Calculated properties

Al2B2PAs3 (Cm) / HSE06 / calculated direct gap Eg,dir 1.156 eV
PdIrBaO6 (P312, No. 149), -0.8% biaxial strain in the (0001) plane / PBEsol / cell volume per atom 15 A^3/atom